Calculated properties

vdW-DF-cx gives AlGaS2Se (space group Cmc21, no. 36) (ε_biax = +1.6% in the (010) plane, all other strains zero) a calculated smallest direct gap of 2.391 eV. PBEsol gives RbKNaAs (space group P63mc, no. 186) (remark: doubtful: the gap is so narrow that the bands may be inverted) a mean electron mass of 0.09 m_e. r2SCAN gives Hf6CuGa2 (space group P-62m) a calculated band gap of 0.00 eV. GFN1-xTB (tight binding) gives Zr2WReS8 (space group Pmm2, no. 25) (remark: doubtful: it relaxed to a cell whose proportions differ from the given one's by over 8%) a volume of 18.8 Å³/atom.